crystal & system & functional & remark & shortest Ca–Ge distance among the neighbors of Ca and of its initial site [Å] & Ca–Ge stretching force constant for the nearest Ge among the neighbors of Ca and of its initial site [eV/Å²] & length of each of the 2nd through 3rd shortest Ca–Ge contacts, counting neighbors of Ca and of its unrelaxed position [Å] & Ca–Ge stretching force constant for the 2nd to 3rd nearest Ge atoms among the neighbors of Ca and of its initial site [eV/Å²] & calcium–germanium separation for the 4th closest Ge in the combined coordination environment of Ca and its unrelaxed site [Å] & Ca–Ge stretching force constant for the 4th nearest Ge among the neighbors of Ca and of its initial site [eV/Å²] \\
\hline
zinc blende Ge0.5Si0.5 & Ca(Si), modeled as ordered, uncharged defect, with off-centering of the calcium atom & HSE06 & rough, as its electronic state depends on the k-points; rough, as it relaxed to another structure than r2SCAN's; that move may be an artifact of one k-point; rough, as its distortion may be an artifact of one k-point & 2.86 & 4.6 & 2.88 & 3.5 & 2.98 & 2.5 \\